First-principles data

| Compound | Symmetry | System | Method | Remark | Result |
|---|---|---|---|---|---|
| polar orthorhombic (Pca21) HfO2 with Gd on 6.25% of the cation sites, Ce on 3.12% of the cation sites and compensating vacancies on 1.56% of the O sites | - | stress-free, one quasi-random Hf29Gd2CeO63 cell | HSE06 | - | mean static dielectric constant at fixed strain 21.8; static dielectric constant along the long a axis at fixed strain 19.1; static dielectric tensor component ε$_{22}$ at constant strain 23.0; ε$_{cc}$(0) at fixed strain, c being the polar axis 23.2 |
| HfO2 | Pca21 | interstitial Ni | r2SCAN with HSE06 band edges | a lower state may be missing | 0–0 transition energy for electron capture starting from charge state +2 3.47 eV; lattice relaxation energy for electron capture by the +2 charge state 1.65 eV; mean phonon energy ħω for electron capture at q = +2 45 meV; lower-bound estimate of the Huang–Rhys parameter S for electron trapping in charge state +2 36.5; classical energy barrier to non-radiative electron capture by the defect in charge state +2 0.50 eV; PL band width W(300 K) for electron capture by the +2 state 0.77 eV |
| siloxane-bridged (0001) surface of α-quartz SiO$_2$, initially bare, after substitution of 2 F for each of 2.8 O atoms per nm² | - | reaction O(surface) + F2(g) → 2 F(surface) + 1/2 O2(g), periodic surface cell, 1.44 nm² in area | RPBE//r2SCAN+rVV10 | not checked against measurements; a rebuilt layer, which a real surface needn't reach | avg. reaction energy, zero to current coverage -4.32 eV |
| bare a-InGaZnO$_4$ | - | N atom (in C2H6N; bonded to 2 C, and to Ga of the surface) of reacted ZrCp(NMe2)3 (split into C9H17N2Zr (on O and Zn) and C2H6N (on Ga)), coverage 0.86 × 10¹⁴ cm⁻² | r2SCAN on r2SCAN+rVV10 geometries | one small patch, and a learned potential made the glass; other products may be lower | ground-state q$_{Bader}$(N) -1.25 e; final-state Bader charge of N, including the core-hole charge -1.18 e; Bader electrons gained by the adsorbate upon core-hole creation (overestimates the charge transfer) 0.25 |
| elementary step SiH$_3$* + * → SiH$_2$* + H* on Mo$_5$Si$_3$(110) with Si termination | - | - | rev-vdW-DF2 | this method missed its lab check | forward activation barrier from the adsorbed reactant 0.61 eV |
| TiN(001)/a-HfO$_2$/TiN(001) (+5.2 O/nm²) | - | added F atom (bonded to 4 Ti at 2.23 to 2.31 Å; in the electrode's outer plane) at F on N's site (in the electrode's outer plane) in a stack | LAK ΔSCF on r2SCAN geometries | atoms' shifts narrowly missed their lab check; one small model of the interface; the stack has a lower, rebuilt form; includes a wider rearrangement of the stack; atoms move off their sites; the oxide's binding energies are probably too high | E$_B$(F 1s) relative to E$_F$, calibrated to one measured peak 685.69 eV |
| bare Ru(0001) | - | reaction C6H13S* + H2O → HexSH + OH* at a full inhibitor layer of hexanethiol (bound by HexSH → C6H13S* + ½ H2; 5.7 per nm²), 1.57 nm² cell | rev-vdW-DF2//r2SCAN+rVV10 | r2SCAN+rVV10 missed its lab check on layers' densities and losses; a higher saddle may lie on the way | surface reaction barrier starting from the adsorbed state 1.32 eV; transition-state energy referenced to the reactants at infinite separation 1.10 eV |
| Ag(CN)$_3$²⁻ ion in water solution | - | trigonal planar, singlet, ligand bound by 3 C; ligand, in any protonation state: cyanide | B3LYP-D4/C-PCM with 12 explicit outer waters | - | average Ag–C(ligand) bond length 2.174 angstrom; number of hydrogen bonds accepted from the solute by outer-shell water molecules 0.00; count of accepted hydrogen bonds from outer-sphere water 8 |
| gaseous BMe(OEt)⁻ | - | anion of: ethoxo(methyl)boron | ωB97M-V//ωB97X-D3(BJ) | - | spin multiplicity of the ground state 1 |
| bare Mo(110) | - | inhibitor layer of hexamethyldisilazane (bound by SiMe3(NHSiMe3) → SiC3H10N* + SiC3H9*), 1.54 nm² cell | r2SCAN+rVV10 | this method missed its lab check on layers' densities and losses | saturation coverage, until sites run out or further molecules gain over 0.8 eV less than the first 1.3 molecules per nm² |
| reaction Rh(cod)Cp(g) + 69/2 O3(g) → Rh(s) + 13 CO2(g) + 69/2 O2(g) + 17/2 H2O(g) | - | cod: 1,5-cyclooctadiene | CCSD(T) with measured sublimation enthalpies | - | reaction enthalpy ΔH at T = 298 K -128.09 eV |
| zinc oxide | P6$_3$mc | inversion boundary (IDB* model) with (10$\bar{1}$0) boundary plane, biaxially stretched by 2% in the plane, recurring with a period of 30 Å | TASK on r2SCAN geometries | not checked against measurements | theoretical reference band gap, defect-free bulk 2.138 eV |